DFT-r2SCAN gives the (11-20) surface of SrNiH6 in R-3m (9.3 Å film) a CBM depth below vacuum of 3.46 eV.
r2SCAN+SOC predicts that substitutional S on the N site (S(N)) (site 1 of 2) in monoclinic NbHf3Sc2N6 in C2/m (substitution level 1/18) (remark: doubtful: it includes the strain energy of another functional's geometry) has a substitutional energy of 2.52 eV.
DFT-HSE06 predicts that the (100) surface of NbZnGa in P4/nmm (7.3 Å film) has a calculated energy band gap of 0.00 eV.
DFT-r2SCAN predicts that Cr substituting for Ag (site 2 of 2) in Ag3AsS4 in Pmn21 (1 in 12) has a calculated max. energy gap near EF of 0.249 eV and a calculated electronic gap between occupied and empty levels of 0.000 eV.
DFT-PBEsol predicts that the (100) surface plane of tetragonal Ga2PdIrLa in P4/nmm (8.5 Å thick layer) has a specific surface energy of 1.26 J m⁻².
DFT-HSE06 gives a neutral Fe-on-Nb antisite defect (Fe(Nb)) in tetragonal FeNb2B2 in P4/mbm (relative to the pure elements, supercell of 30 atoms) (remark: doubtful: it includes the strain energy of another functional's geometry) an E_form of 2.20 eV.
PBEsol+DMFT predicts that Ni4PdAlGa2 in P4/mmm has a max. long-lived d moment (PM state) of 0.049 μB, a highest instantaneous on-site magnetic moment of the d electrons of 0.973 μB and a quasiparticle mass enhancement factor m*/mb of 1.288.
PET-OMat-S (machine-learned potential) predicts that substitutional Ga on the Si site (Ga(Si)) in orthorhombic FeCu2SiS4 in Pmn21 (substitution level 1/4) has a substitutional energy of -0.20 eV.
DFT-HSE06 gives a neutral Au vacancy in ScAu4 in C2/m (30-atom cell, Sc-rich) (remark: doubtful: it includes the strain energy of another functional's geometry) an E_form of 0.50 eV.
DFT-HSE06 gives substitutional Pt on the Ag site (Pt(Ag)) (next to 3 Te) in hexagonal Ag2Rb2SeTe in P-6m2 (substitution level 1/8) (remark: doubtful: it includes the strain energy of another functional's geometry) a substitutional energy of 0.49 eV.
r2SCAN+rVV10 predicts that the (10-11) surface plane of rhombohedral Cr6Ta7 in R-3m (8.4 Å thick layer) has a work function Φ of 4.22 eV.
rVV10 gives rhombohedral VZr2Se6 in R-3 a magnetization M of 0.13 Bohr magnetons per atom.
DFT-PBEsol predicts that a neutral Cd-on-Hg antisite (next to 3 S and 1 Te) in Cd2Hg2S3Te in Pm (32-atom cell, from the pure elements) has an E_form of -0.78 eV.
DFT-r2SCAN predicts that the (100) surface plane of tetragonal In8Au in I4/mmm (4.9 Å thick layer) (remark: doubtful) has a DOS near EF (about ±0.2 eV) of 0.708 states/eV per atom.
optB88-vdW gives a neutral missing Ir atom (v(Ir)) in monoclinic NiIr2La2 in C2/m (30-atom simulation cell) a DOS near EF (about ±0.4 eV) of 0.722 states/eV per atom.
HSE03 gives Y substituting for Sc (site 2 of 2) in Sc2TaNbO8 in P2 (1 in 4) a calculated max. energy gap near EF of 5.051 eV and a calculated electronic gap between occupied and empty levels of 5.051 eV.
DFT (LDA) gives Ga substituting for Nb (next to 3 S and 3 Se) in Nb2Sn2S7Se in P3m1 (1 in 6) a DOS near EF (about ±0.4 eV) of 0.282 states/eV per atom.
DFT-HSE06 gives a neutral Mo-on-Cu antisite defect (Mo(Cu)) in hexagonal CuNiMo in P-6m2 (36-atom simulation cell) a DOS near EF (about ±0.4 eV) of 0.406 states/eV per atom.
rVV10 predicts that Cu2HfSe3 in P21/m has a formation enthalpy of -0.64 eV per atom.
MACE-MPA-0 (machine-learned potential) predicts that triclinic Cu5Pt4Co in P-1 has a formation enthalpy of -0.10 eV per atom.
SevenNet-0+D3(BJ) (machine-learned potential) predicts that a neutral Sn vacancy (site 8 of 8) in Sn4SiGe3 in Pm (32-atom cell, from the pure elements) (remark: doubtful: a label or description may not fit the structure that was computed) has an E_form of 0.00 eV.
PBEsol+DMFT gives Co substituting for Ni in NiCu2Al2 in R-3m (1 in 7) a max. long-lived d moment (PM state) of 1.594 μB and a highest instantaneous on-site magnetic moment of the d electrons of 1.863 μB.
MACE-MPA-0 (machine-learned potential) gives a neutral Ti vacancy in Ti2Co in I4/mcm (24-atom cell, Co-rich) an E_form of 1.77 eV.
HSEsol+SOC gives the (001) surface plane of monoclinic ZnSb2 in P21/c (8.6 Å thick layer) a calculated energy band gap of 1.12 eV.